Computed values

Compound, System, Theory, Remark, Result
"C replacing O, plus added H, near the interface of an amorphous SiO2 layer on amorphous InGaZnO4", 6.4 Å into the amorphous InGaZnO4 from interface 2, HISS, one site in one model; shallow levels aren't counted; includes a wider rearrangement of the stack; its depth differs with its charge, stable charge with the Fermi level at the VBM of amorphous InGaZnO4 7 e; stable charge with the Fermi level at the CBM of amorphous InGaZnO4 5 e
"O-vacancy complex with 2 N in place of 2 neighboring O, near the interface between amorphous Al2O3 and the amorphous InGaZnO4 beneath it", 6.4 Å into the amorphous InGaZnO4 from interface 1, HSE06, one site in one model; shallow levels aren't counted; a nearby site is lower; a lower state of another sort isn't counted; includes a wider rearrangement of the stack; a more oxidized form may be more stable, stable charge with the Fermi level at the VBM of amorphous InGaZnO4 6 e